First-principles data

hafnium zirconate (#7), complex of strontium replacing hafnium and a vacancy on the oxygen sublattice, polar orthorhombic phase, Hf and Zr in alternate (001) planes, charge -1, spin 1/2, on the O site with 2 Hf and 1 Zr at a mean 2.11 Å, about C1 symmetry, nucleus: Sr with 7 O at 2.33 to 2.89 Å, part of the defect, 3.67 Å from the atom with the most spin
functional: r2SCAN on HSE06 geometries
remark: the isotropic part lacks core polarization
isotropic ⁸⁷Sr hyperfine coupling a: -76.7 MHz
axial ⁸⁷Sr hyperfine coupling b (A∥ = a + 2b): -6.90 MHz

tetragonal strontium titanium oxide (#140), platinum replacing titanium, charge +1, spin 1/2, about C1 symmetry, nucleus: Sr with 12 O at 2.64 to 2.86 Å, 3.38 Å from the atom with the most spin
functional: hybrid DFT (HSE06)
remark: some of the distortion may be the host's own; the isotropic part lacks core polarization
isotropic ⁸⁷Sr hyperfine coupling a: -0.86 MHz
axial ⁸⁷Sr hyperfine coupling b (A∥ = a + 2b): -0.38 MHz